- ZrReS2Te2 (P-6m2, no. 187), with the lattice vectors of MoReS2Te2: PBE+D3(BJ) N(E) within ~0.2 eV of EF 0.940 states/eV per atom
- TiGePTe2, sheet, +2% biaxial strain in its plane: GGA-PBEsol N(E) within ~0.2 eV of EF 0.426 states/eV per atom, energy difference ΔE with respect to the unstrained lattice 5.499 meV/atom, mean in-plane 2D stress (positive = tensile) 1.942 N/m